Computed values

When Pd1 V5(110) surface (space group C2/m) (11.4 Å thick film) is calculated with DFT-PBEsol, the calculated energy band gap is 0.00 eV.
We ran DFT-r2SCAN on C3 Hf1 Ta1 V1(100) surface (space group I4mm) (6.3 Å thick film) and found that its calculated energy band gap is 0.00 eV.